DFT results

1. GdIr2 [No. 227]: PBE+D3 net magnetic moment μ 2.34 μ_B/atom [measured: saturation moment per atom 2.28 μB (cubic Laves)]